Simulation summary

Cu₂CrSe₄ (I-42m), 2D sheet, N = 2 layers
functional: HISS
calculated Eg: 1.23 eV

(100) Ti₂RuSi₂ surface (P4/mbm), 12.3 Å thick film
functional: N12
calculated Eg: 0.00 eV